First-principles data

With MACE-MPA-0+D3(BJ) (machine-learned potential), we obtain for Cd<sub>5</sub>HgSe<sub>4</sub>Te<sub>2</sub> (P3m1, No. 156) (+4.5% strain along [11-20], no Poisson relaxation) a total energy per atom referenced to zero strain of 11.08 meV atom⁻¹ and a uniaxial stress (tension positive) of 2.462 GPa.

With HSE06, we obtain for Ca<sub>4</sub>Co (Pm-3m, No. 221) a DOS within ~0.4 eV of E<sub>F</sub> of 0.564 states/eV per atom.